Computed values

* Sc4NCl6 (space group Pbam): r²SCAN volume 22 Å³ per atom